At the r²SCAN level, Mn at the Σ5 (210)[001] symmetric tilt grain boundary in fcc Rh (substituting for Rh, 3.1 solute atoms per nm²) shows a nearest-neighbor Mn-Rh distance (shortest) of 2.79 angstrom, a QTAIM (Bader) atomic charge of the Mn solute of 0.91 e, a grain boundary expansion relative to the clean boundary, measured along the boundary normal of 0.03 angstrom and a μ(Mn solute) of 4.07 Bohr magnetons.